Simulation summary

[MS2] HfCo2In (Fm-3m): net moment = 0.27 μB/atom